Simulation summary

Measurements on Co2MnGa (L21, Fm-3m) at ambient pressure find an ordered moment of 3 μB (for Mn). We ran PBE on Heusler Co2MnGa (Fm-3m) (at 8 GPa) and found that its electronic density of states near the Fermi level (within about 0.2 eV) is 0.537 states/eV per atom, its Fermi velocity averaged over the Fermi surface is 2.087 10⁵ m/s, its spin polarisation near the Fermi level is 75.41 % and its largest local spin magnetic moment μ_spin is 2.591 μ_B.
We ran MS2 on ScPt (Pm3̄m) (constrained to the ScAg lattice) (remark: doubtful) and found that its electronic density of states near the Fermi level (within about 0.2 eV) is 0.540 states/eV per atom and its Fermi velocity averaged over the Fermi surface is 8.262 10⁵ m/s.
When ordered Ga₀.₅Al₀.₅PN₂ (Pmm2) is calculated with PBE+D3(BJ), the electronic density of states near the Fermi level (within about 0.2 eV) is 0.127 states/eV per atom.
We ran PBEsol on BaCa3 (Fm-3m) (remark: doubtful) and found that its electronic density of states near the Fermi level (within about 0.2 eV) is 1.496 states/eV per atom and its Fermi velocity averaged over the Fermi surface is 2.112 10⁵ m/s.
When ordered Ta₀.₅Nb₀.₅Mo (Pmmm) (+4.5% [010]/[001] shear strain) is calculated with PBE, the electronic density of states near the Fermi level (within about 0.2 eV) is 0.642 states/eV per atom, the Fermi velocity averaged over the Fermi surface is 6.857 10⁵ m/s, the strain energy is 11.07 meV/atom and the σ_shear is 4.798 GPa.
When TaGaF₅ (Immm) is calculated with LDA (remark: doubtful: it relaxed to a cell whose proportions differ from the given one's by over 8%), the electronic density of states near the Fermi level (within about 0.2 eV) is 0.587 states/eV per atom.
When Ta3ZrC4 (Cmmm) (on the lattice of Ta3TiC4) is calculated with MS2, the electronic density of states near the Fermi level (within about 0.2 eV) is 0.282 states/eV per atom.
When VBC (P6̄m2) is calculated with PBE, the electronic density of states near the Fermi level (within about 0.2 eV) is 0.625 states/eV per atom and the Fermi velocity averaged over the Fermi surface is 4.497 10⁵ m/s.
We ran PBEsol on Mo₂Ag₂Cu (I4mm) and found that its electronic density of states near the Fermi level (within about 0.2 eV) is 0.770 states/eV per atom.
We ran PBEsol on TiW3 (Ama2) and found that its electronic density of states near the Fermi level (within about 0.2 eV) is 0.864 states/eV per atom.
We ran PBE on Hf2NbO6 (P-3m1) and found that its electronic density of states near the Fermi level (within about 0.2 eV) is 0.699 states/eV per atom.
When Fe₃Ni₅ (Pmm2) ((001) biaxial strain, ε∥ = +1%, ε⊥ = 0) is calculated with PBE, the electronic density of states near the Fermi level (within about 0.2 eV) is 1.022 states/eV per atom, the spin polarisation near the Fermi level is -66.09 %, the largest local spin magnetic moment μ_spin is 2.703 μ_B, the strain energy is 2.799 meV/atom and the mean in-plane stress (negative in compression) is 4.080 GPa.
We ran LDA on Ni6SbTe2 (I4mm) and found that its electronic density of states near the Fermi level (within about 0.2 eV) is 0.671 states/eV per atom.
We ran PBEsol on HfMoN₂ (P6̄m2) (under biaxial strain of -2% in the (0001) plane) and found that its electronic density of states near the Fermi level (within about 0.2 eV) is 0.537 states/eV per atom, its strain energy is 13.65 meV/atom and its mean in-plane stress (negative in compression) is -10.24 GPa.
When cubic SrNbO₃ is calculated with LDA, the electronic density of states near the Fermi level (within about 0.2 eV) is 0.225 states/eV per atom.
When CoNi₂Si₆ (P3̄m1) (under biaxial strain of +1.5% in the (0001) plane) is calculated with LDA, the electronic density of states near the Fermi level (within about 0.2 eV) is 0.211 states/eV per atom.